At the PBEsol on r2SCAN+rVV10 geometries level, an unsupported (101) nanosheet comprising 5 cationic layers of t-Hf₀.₅Zr₀.₅O₂ (P42/nmc) (clean (1×2) surface unit cell, Hf planes alternating with Zr planes, indexed to a 3.6 × 3.6 × 5.2 Å bulk cell) (remark: not checked against measurements) shows a surface energy γ (mean of both faces) of 1.19 J/m², an energy difference E − E_m (m: bulk monoclinic P21/c phase) of 441.6 meV per cation, an energy of the parent bulk crystal relative to the bulk monoclinic (P21/c) phase of 106.6 meV per cation and an absolute value of the vacuum-level discontinuity across the film of 0.03 eV. According to one-shot HSE06 on r2SCAN+rVV10 orbitals and geometries, an unsupported 5-cation-layer ZrO₂ (-111) slab cleaved from the monoclinic P21/c phase (O → 2 F substitution, 4 per 44 Å² on each side) (remark: not checked against measurements) has a surface energy γ (mean of both faces, relative to the crystal and free HF and H2O at 0 K) of -1.01 J/m², an energy with respect to the bulk monoclinic (P21/c) phase and isolated HF and H₂O molecules at 0 K of -281.0 meV per cation, an E_sub per substitution of 2 F for one O on the pristine slab, using HF and producing H₂O (negative when energetically favoured) of -1.425 eV and a Δ(E_vac − E_VBM) relative to the bare film (bulk VBM, mean of the two faces) of 2.60 eV. At the r2SCAN on r2SCAN+rVV10 geometries level, an unsupported 5-cation-layer HfO₂ (-111) slab cleaved from the monoclinic P21/c phase (uncovered surfaces, 1×2 periodic cell) (remark: not checked against measurements) shows a surface energy γ (mean of both faces) of 1.26 J/m², an energy difference E − E_m (m: bulk monoclinic P21/c phase) of 343.2 meV per cation and an absolute value of the vacuum-level discontinuity across the film of 0.00 eV.